additional O atom in a-Ni50Zr50, in one cell, at the highest saddle of the easiest endless path, with nearby atoms Ni 1.92, Zr 2.05, Zr 2.09, Zr 2.45 Å away, without zero-point energy
functional: RPBE on rescaled r2SCAN geometries
remark: not checked against measurements; for H in metallic glasses such barriers are mostly above the measured ones; a learned potential made the glass
permeation activation energy (per atom, referenced to gas-phase triplet O2): -2.96 eV
diffusion activation energy: 1.50 eV

additional O atom in a-ZrB2, mean over cells, without zero-point energy
functional: PBEsol on rescaled r2SCAN geometries
remark: not checked against measurements; a cell of the glass isn't fully settled; the settled glass's own saddles weren't calculated, which makes the barrier unsure; for H in metallic glasses such barriers are mostly above the measured ones; a learned potential made the glass
permeation activation energy (per atom, referenced to gas-phase triplet O2): -1.29 eV

an extra He atom in amorphous TaN, in one cell, at the highest saddle of the easiest endless path, with nearby atoms N 1.92, Ta 1.93, N 1.94, Ta 2.02, Ta 2.05, N 2.13 Å away, without zero-point energy
functional: RPBE on rescaled r2SCAN geometries
remark: not checked against measurements; the chain of hops may not join up in DFT; for H in metallic glasses such barriers are mostly above the measured ones; a learned potential made the glass
activation energy for permeation per atom, referenced to gaseous He: 4.61 eV
diffusion activation energy: 3.85 eV

additional O atom in a-Pd80Si20, in one cell, at the highest saddle of the easiest endless path, with nearby atoms Si 1.73, Si 1.96, Pd 2.24, Pd 2.26, Pd 2.32 Å away, without zero-point energy
functional: DFT (r2SCAN)
remark: not checked against measurements; for H in metallic glasses such barriers are mostly above the measured ones; a learned potential made the glass
permeation activation energy (per atom, referenced to gas-phase triplet O2): 0.40 eV
diffusion activation energy: 1.31 eV

an extra O atom in amorphous Ti60Ni40, in one cell, at the highest saddle of the easiest endless path, with nearby atoms Ti 1.88, Ti 1.94, Ti 1.97, Ni 2.17 Å away, without zero-point energy
functional: DFT (r2SCAN)
remark: not checked against measurements; for H in metallic glasses such barriers are mostly above the measured ones; a learned potential made the glass
permeation activation energy (per atom, referenced to gas-phase triplet O2): -3.55 eV
diffusion activation energy: 2.32 eV

an extra Cl atom in amorphous Ta4N, in one cell, at the highest saddle of the easiest endless path, with nearby atoms Ta 2.47, Ta 2.47, Ta 2.49, Ta 2.51, Ta 2.62, Ta 2.98 Å away, without zero-point energy
functional: PBEsol on rescaled r2SCAN geometries
remark: not checked against measurements; for H in metallic glasses such barriers are mostly above the measured ones; a learned potential made the glass
activation energy Q_p for permeation from gaseous Cl2 on a per-atom basis: 1.98 eV

additional S atom in a-Ta36Si14N50, in one cell, at the highest saddle of the easiest endless path, with nearby atoms Si 2.03, Ta 2.34, Ta 2.61, Ta 2.63 Å away, without zero-point energy
functional: RPBE on rescaled r2SCAN geometries
remark: not checked against measurements; a cell of the glass isn't fully settled; the settled glass's own saddles weren't calculated, which makes the barrier unsure; for H in metallic glasses such barriers are mostly above the measured ones; a learned potential made the glass
permeation activation energy (per atom, referenced to gas-phase triplet S2): 2.65 eV

additional S atom in a-Ti42Si8N50, mean over cells, without zero-point energy
functional: PBEsol on rescaled r2SCAN geometries
remark: not checked against measurements; a cell of the glass isn't fully settled; the settled glass's own saddles weren't calculated, which makes the barrier unsure; for H in metallic glasses such barriers are mostly above the measured ones; a learned potential made the glass
permeation activation energy (per atom, referenced to gas-phase triplet S2): 0.70 eV

additional N atom in a-Ru70Ta30, in one cell, at the highest saddle of the easiest endless path, with nearby atoms Ru 1.94, Ru 2.00, Ru 2.00, Ta 2.27, Ta 2.46, Ta 2.60 Å away, without zero-point energy
functional: RPBE on rescaled r2SCAN geometries
remark: not checked against measurements; for H in metallic glasses such barriers are mostly above the measured ones; a learned potential made the glass
activation energy Q_p for permeation from gaseous N2 on a per-atom basis: 1.02 eV
diffusion activation energy: 1.64 eV

additional B atom in a-Ta4N5, in one cell, at the highest saddle of the easiest endless path, with nearby atoms N 1.43, Ta 2.16, Ta 2.28, Ta 2.52, Ta 2.64 Å away, without zero-point energy
functional: PBEsol on rescaled r2SCAN geometries
remark: not checked against measurements; for H in metallic glasses such barriers are mostly above the measured ones; a learned potential made the glass
permeation activation energy of boron per atom, relative to α-rhombohedral B: 2.25 eV
diffusion activation energy: 2.96 eV

additional C atom in a-W2C, in one cell, at the highest saddle of the easiest endless path, with nearby atoms W 1.92, W 1.92, W 2.07, W 2.13 Å away, without zero-point energy
functional: PBEsol on rescaled r2SCAN geometries
remark: not checked against measurements; an unconverged hop may be higher; exchange with the host's own atoms wasn't searched, and may be easier; for H in metallic glasses such barriers are mostly above the measured ones; a learned potential made the glass
permeation activation energy per atom relative to diamond: 2.52 eV
diffusion activation energy: 2.46 eV

additional Br atom in a-Ti37Al27C36, in one cell, at the highest saddle of the easiest endless path, with nearby atoms Al 2.35, Ti 2.44, Al 2.60, Ti 2.64, Al 2.69 Å away, without zero-point energy
functional: DFT (r2SCAN)
remark: not checked against measurements; for H in metallic glasses such barriers are mostly above the measured ones; a learned potential made the glass
activation energy Q_p for permeation from gaseous Br2 on a per-atom basis: 3.98 eV